otherwise H-covered Si(001)-2×1, band of the Sn-Si stretch of SiH2 bonded to Cl and Sn (one mode per cell) at the reacting site after the step SiH2Cl2(g) → SiH2Cl* + Cl* (at the two atoms of one dimer (bare Si and bare Sn)), 2.4 nm² cell
functional: r²SCAN+rVV10
remark: the product may have lower forms
mean length of the stretching bonds: 2.569 Å
Cartesian force constant between the bond's two atoms (along the bond): 7.4 eV/Å²
share of the named motion in the band: 78 %

amorphous SiO2 with a surface OH density of 4.1 nm⁻², band of the C-H stretch of CH bonded to two C and Hf (5 modes per cell) at the reacting site after the step O-H* + O-Hf(C5H5)(NMe2)2* → (O)2Hf(C5H5)(NMe2)* + HNMe2 (earlier: HfCp(NMe2)3 binds at O-H and loses NMe2 as HNMe2), 1.5 nm² cell
functional: PBEsol
remark: one small patch, and a learned potential made the glass; the product may have lower forms
mean length of the stretching bonds: 1.092 Å